Computed values

HSE06 ΔSCF on r²SCAN+rVV10 geometries predicts that a surface Si atom (bonded to 3 Si, and to N of the adsorbate; 2.0 Å below the adsorbate-free surface's top heavy atom) beside intact adsorbed imidazole on Si(100)-(2×1):Cl with Cl–Si–Si–Cl dimers (at a coverage of 0.85/nm²) (remark: a bond of the surface opens) has a Si 2p3/2 core-electron binding energy (CEBE) from the adsorbate-free substrate's vacuum level on a scale anchored to one measured line of 106.10 eV and a XPS chemical shift of Si 2p3/2 from the substrate component of 1.03 eV.

HSE06 ΔSCF on r²SCAN+rVV10 geometries predicts that a surface Si atom (bonded to 3 O, and to Si of the adsorbate; 1.5 Å below the adsorbate-free surface's top heavy atom) beside reacted SiF2 (inserted into a surface Si-O bond) on amorphous SiO2 with 4.1 OH groups/nm² (at a coverage of 0.69/nm²) (remark: its lab check passed, but had no case like this; one small patch, and a learned potential made the glass; the surface is metastable, as it has a lower form; other products may be lower) has a Si 2p3/2 core-electron binding energy (CEBE) from the adsorbate-free substrate's vacuum level on a scale anchored to one measured line of 108.08 eV and a XPS chemical shift of Si 2p3/2 from the substrate component of -0.84 eV.